{"formula": "orthorhombic W2NiPt", "sg": "Pmmm", "case": "on the lattice of W2RuPt", "xc": "DFT-PBEsol", "density of states within about 0.2 eV of the Fermi level [states/eV per atom]": 0.895, "mean Fermi velocity [10⁵ m/s]": 3.067, "Drude plasma energy (mean over directions) [eV]": 4.742, "resistivity times mean free path, ρλ (mean over directions) [10⁻¹⁶ Ω m²]": 9.574}
{"formula": "A15-type V3Ge", "case": "-1.5% uniaxial strain along [001]", "xc": "HSE12s", "density of states within about 0.2 eV of the Fermi level [states/eV per atom]": 0.776, "energy relative to the unstrained cell [meV/atom]": -0.883, "uniaxial stress, positive in tension [GPa]": -2.721}
{"formula": "tetragonal Ag2NiGeS4", "sg": "I-4", "xc": "PBEsol+SOC", "density of states within about 0.2 eV of the Fermi level [states/eV per atom]": 0.582, "largest spin moment on one atom [μB]": 0.980, "largest orbital moment on one atom, in size [μB]": 0.120}
{"formula": "B1 BeTe", "xc": "DFT-PBEsol", "density of states within about 0.2 eV of the Fermi level [states/eV per atom]": 0.304, "mean Fermi velocity [10⁵ m/s]": 6.910, "energy relative to the zinc blende structure [meV/atom]": 440.5}